DFT results

- cubic calcium oxide (100)/cubic strontium selenide (100) heterojunction, lattice match 2: r2SCAN+rVV10 with HSE06 band edges valence-band edge of the film above that of the substrate -0.905 eV, conduction-band edge of the film above that of the substrate 1.47 eV
- P-3m1 SnS2(0001) on R3m InSe(0001): r2SCAN+rVV10 with HSE06 band edges valence-band edge of the film above that of the substrate -1.46 eV, conduction-band edge of the film above that of the substrate -0.300 eV